Calculations on the etch step (*O)Si(OH)3 + H2O(g) → *OH + Si(OH)4(g) (H2O breaking the last Si-O back bond, with a neighbouring group of the surface as the proton's relay; once the site has reacted with 2 H2O) on a-SiO2 (4.1 OH/nm²) (surface Si with pre-reaction bonds to O of 1.62, 1.63, 1.63 and 1.63 Å, of which the 1.63 Å one breaks, lateral cell area 1.45 nm²) with r²SCAN+rVV10 (remark: one patch of a glass that a learned potential made; one site of one small amorphous model; the surface is metastable, as it has a lower form) yield a length of the new O-H bond in the product (shorter of two) of 0.96 Å and a length of the new O-H bond in the product (longer of two) of 0.97 Å.

Calculations on ordered B-for-Al substitution (1 per 8 Al sites) in aluminum nitride [#186] (wurtzite, charge-neutral Al7BN8 supercell, space group P3m1, uniaxial tension along [0001], other stress components relaxed) with r2SCAN meta-GGA yield a Cauchy stress at 1% tensile strain of 3.67 GPa, a Cauchy stress at 2.5% tensile strain of 9.35 GPa, a Cauchy stress at 5% tensile strain of 18.6 GPa, a Cauchy stress at 6.2% tensile strain of 22.7 GPa, a Cauchy stress at 7.5% tensile strain of 26.4 GPa and a Cauchy stress at 8.1% tensile strain of 27.7 GPa.

Calculations on NH3 on the fully Si–H terminated Si(110) surface (molecular adsorbate, areal density 0.80 nm⁻²) with r²SCAN+rVV10 yield a slab deformation energy of 0.01 eV, an adsorbate distortion energy of 0.00 eV, an adsorbate-slab interaction energy, excluding deformation energies of -0.17 eV, an E_ads,nl (nonlocal dispersion part of the adsorption energy) of -0.08 eV, a ΔE_ZPE on adsorption of 0.03 eV and a highest harmonic vibrational frequency of the adsorbate of 3587 1/cm.

Calculations on t-ZrO2 (P42/nmc) (on a (101) polar-phase template at +2% epitaxial strain, each phase in its own minimum-energy orientation) with r2SCAN meta-GGA (remark: not checked against measurements) yield a theoretical VBM–CBM gap of 4.49 eV.

Calculations on ScCl3 + N2H4 → Sc(NH2NH)Cl2 + HCl (gas-phase protonolysis) with ωB97M-V//ωB97X-D3(BJ) yield an Eckart tunneling coefficient of the highest-lying transition state at 100 °C of 1, an Eckart tunneling coefficient of the highest-lying transition state at 200 °C of 1, an Eckart tunneling coefficient of the highest-lying transition state at 300 °C of 1 and an Eckart tunneling coefficient of the highest-lying transition state at 400 °C of 1.

Calculations on a short-circuited metal-ferroelectric-metal capacitor of P4mm BaTiO3(001) with RuO2-terminated SrRuO3(001) as the metal (monodomain ferroelectric of 17 cation planes with BaO terminations, biaxially strained by -1%, cubic-perovskite-type SrRuO3 epitaxially strained to it, atomically sharp interfaces) with r²SCAN+rVV10 (remark: this method missed its lab check; sensitive to spin; a band edge is near the Fermi level in r2SCAN+rVV10, so carriers may spill into the film; includes any change in the interface's bonding) yield a change in electron Schottky barrier height on polarization reversal (P away from minus toward the electrode) of 0.99 eV, an electron barrier for polarization away from the electrode minus that for polarization toward it, with the difference scaled to a thick film of 1.47 eV and an effective interfacial screening length of 0.165 Å.

Calculations on the gas-phase dissociation Hf(NH2)2(NMe2) → Hf(NH2)(NMe2) + NH2 with ωB97M-V//ωB97X-D3(BJ) (remark: not checked against measurements) yield a bond dissociation energy (BDE) at 0 K of 4.25 eV.

Calculations on Li/1H-WSe2 monolayer with one upper-face Se monovacancy (one Li atom, no substrate) with RPBE on r²SCAN+rVV10 geometries (remark: the same calculation in r2SCAN+rVV10 missed its lab check) yield an adsorption energy at the most stable site, relative to the isolated atom (positive = bound) of 1.92 eV and a relative energy of the deepest site (zero: adatom on pristine sheet) of -1.24 eV.